First-principles data

Formula; Symmetry; System; Functional; Remark; Surface energy γ [J/m2]
GaZr4N3(10-11) slab; P63/mmc; -; r2SCAN; -; 1.98
YHfRe4; P63mc; (10-13) surface; r2SCAN; -; 2.73
TiGaAlGe(112) slab; P4/nmm; -; LDA; -; 1.15
Mg2InO2(BO3) ludwigite(201) slab; -; -; r²SCAN+rVV10; may be polar; 1.44
Th2O2S; I4/mmm; (001) surface; r2SCAN; -; 0.37
B20 OsSi(221) slab; -; -; r2SCAN; may be polar; 2.54
Cu3Ga(0001) slab; P63/mmc; -; r²SCAN+rVV10; -; 1.57
Ca5AlSiSb(210) slab; Ima2; -; r2SCAN; -; 0.71
LuSc2WRu4; P4/mmm; (100) surface; r2SCAN; -; 2.37
Ti6Ru3ZnAl2(105) slab; I4/mmm; -; r2SCAN; -; 1.99
CuBe3AlO5(11-23) slab; R-3m; -; r²SCAN+U; may be polar; 1.70
Pd5Tl3(31-3) slab; C2/c; -; r2SCAN; -; 0.98